## wurtzite GaN, missing N atom paired with a Cd-for-Ga substitution, q = +1, S = 1/2, approximate Cs symmetry
hybrid DFT (HSE06) results
remark: this charge is never the stable one
net spin magnetization summed over all Cd sites: 0.17 electrons
net spin magnetization summed over all Ga sites: 0.46 electrons
net spin magnetization summed over all N sites: 0.37 electrons